Calculated properties

Within PET-OMAD-S (machine-learned potential), Sc₂S₂Se [Immm] is found to have a Voigt–Reuss–Hill shear modulus of 35.44 GPa, a Hill-averaged Young's modulus of 87.33 GPa, a Poisson's ratio from the Hill-averaged bulk and shear moduli of 0.232, a longitudinal wave speed c_L in a polycrystal of 5.367 km s⁻¹, a polycrystalline transverse sound velocity of 3.170 km s⁻¹ and a Debye temperature (elastic) of 373.5 K.